Compound	Symmetry	Case	Theory	Result
LaPt<sub>2</sub>B<sub>2</sub>C(001)	I4/mmm, no. 139	terminated by B over 2 Pt	r2SCAN	E<sub>vac</sub> − E<sub>F</sub> 5.26 eV
Sr4Ti4O11	Amm2	-	r2SCAN	atomic volume 12.7 Å³ per atom